First-principles data

InOCl (indium oxide chloride) in Pmmn, at a temperature of 600 K
functional: r2SCAN+rVV10
lattice thermal conductivity (kL): 3.3 W m⁻¹ K⁻¹
isotopically pure κph: 3.4 W m⁻¹ K⁻¹
lattice thermal conductivity including grain-boundary scattering (100 nm grains): 2.4 W m⁻¹ K⁻¹
lattice thermal diffusivity αL: 1.6 mm²/s
isochoric heat capacity per unit volume: 2.05 MJ/(m³ K)
heat-capacity-weighted anharmonic linewidth-to-frequency ratio in percent: 5.6